Calculated properties

formula	space group	system	theory	calculated band gap [eV]
BaSrHf2O6	Amm2	+2% biaxial strain in the (001) plane	HSE06@PBE	5.25